r2SCAN+rVV10 predicts that CdAgPS$_4$ (I$\bar{4}$, tetragonal) has an E$_f$ of -0.4 eV per atom.